Computed values

r²SCAN+rVV10 run on 1T-silicon ditelluride (P-3m1, no. 164) finished: density of states at the Fermi level with spin-orbit coupling = 0.43 per eV per atom
HSE06 hybrid DFT run on hexagonal Sm3MnAlS7 (11-20) (P6_3, no. 173), outermost layer Sm, subsurface SmS2, from the bulk band edges (remark: 4f levels left out) finished: electron affinity = 1.76 eV
HSE06 hybrid DFT run on baddeleyite-type hafnium oxide, Mg on the Hf site next to Mg on the Hf site (remark: the host may rearrange around Mg_Hf–Mg_Hf(0)) finished: E_bind (neutral pair from neutral constituents, positive means attraction) = 0.76 eV
r²SCAN with HSE06 band edges run on trigonal magnesium orthosilicate (P-3m1, no. 164), Si self-interstitial (remark: further charges may be stable) finished: ZPL energy for hole capture by the +1 charge state = 4.65 eV, structural relaxation energy after a defect of charge +1 captures a hole = 2.47 eV, peak photon energy emitted if hole capture by the +1 charge state is radiative = 2.18 eV, PL band width W(300 K) for hole capture by the +1 state = 0.93 eV